r2SCAN+rVV10 gives an adsorbed Ru monomer on O-modified Cu(100) (¼ ML O) (remark: this method missed its lab check on metal adatoms; functionals disagree on its spin; the added element's arrangement is assumed; one such structure, met by chance) an Ead from the free atom, after surface incorporation or rearrangement of -4.643 eV.

r2SCAN+rVV10 gives a single Mo adatom at a close-packed step on Mo(110) with Ag in every other edge site (remark: this method missed its lab check on metal adatoms; the slab's magnetism may be an artefact; the added element's arrangement is assumed; one such structure, met by chance) an Ead from the free atom, after surface incorporation or rearrangement of -6.295 eV.

r2SCAN+rVV10 predicts that an isolated Mo adatom on H-covered Ru(0001) (1 ML H, fcc sites) (remark: this method missed its lab check on metal adatoms; one such structure, met by chance) has an Ead from the free atom, after surface incorporation or rearrangement of -3.467 eV.

RPBE gives a single Mo adatom on Co(0001) with 0.25 ML Bi substituted into the top layer (remark: the same calculation in r2SCAN+rVV10 missed its lab check on metal adatoms; the added element's arrangement is assumed; one such structure, met by chance) an Ead from the free atom, after surface incorporation or rearrangement of -5.156 eV.

r2SCAN+rVV10 gives a single Mo adatom on Ta(110) with Pb in a quarter of its top layer (remark: this method missed its lab check on metal adatoms; the added element's arrangement is assumed; one such structure, met by chance) an Ead from the free atom, after surface incorporation or rearrangement of -5.829 eV.

r2SCAN+rVV10 predicts that one adsorbed Al atom at an A-type step (square microfacet) of Al(111) with an alternating Al–Ge step edge (remark: this method missed its lab check on metal adatoms; the added element's arrangement is assumed; one such structure, met by chance) has an Ead from the free atom, after surface incorporation or rearrangement of -3.910 eV.

DFT (PBEsol) gives a single Ir adatom at a B step (with a triangular microfacet), with Mn in every second site of its edge, of Ir(111) (remark: the same calculation in r2SCAN+rVV10 missed its lab check on metal adatoms; the added element's arrangement is assumed; one such structure, met by chance) an Ead from the free atom, after surface incorporation or rearrangement of -8.056 eV.

r2SCAN+rVV10 predicts that a single Ru adatom on W(110) with 0.25 ML Sb substituted into the top layer (remark: this method missed its lab check on metal adatoms; the added element's arrangement is assumed; one such structure, met by chance) has an Ead from the free atom, after surface incorporation or rearrangement of -8.178 eV.

r2SCAN+rVV10 predicts that a single W adatom on monolayer WSe2 (remark: this method missed its lab check on metal adatoms; one such structure, met by chance) has an Ead from the free atom, after surface incorporation or rearrangement of -3.949 eV.

r2SCAN+rVV10 gives a C adatom on bare GaN(10-10) (remark: not checked against measurements; one such structure, met by chance) an Ead from the free atom, after surface incorporation or rearrangement of -4.947 eV.

r2SCAN+rVV10 predicts that a Pt adatom on bare InP(110) (remark: this method missed its lab check on metal adatoms; one such structure, met by chance) has an Ead from the free atom, after surface incorporation or rearrangement of -5.649 eV.

DFT (PBEsol) gives an adsorbed Mo monomer on O-modified Rh(111) (¼ ML O) (remark: the same calculation in r2SCAN+rVV10 missed its lab check on metal adatoms; the added element's arrangement is assumed; one such structure, met by chance) an Ead from the free atom, after surface incorporation or rearrangement of -7.918 eV.

r2SCAN+rVV10 predicts that an isolated Ru atom on TiN(111) precovered with 1 ML of NH at the next-layer N positions (remark: this method missed its lab check on metal adatoms; an idealized termination; one such structure, met by chance) has an Ead from the free atom, after surface incorporation or rearrangement of -4.420 eV.

r2SCAN+rVV10 gives a Cu adatom on bare InAs(110) (remark: this method missed its lab check on metal adatoms; one such structure, met by chance) an Ead from the free atom, after surface incorporation or rearrangement of -2.721 eV.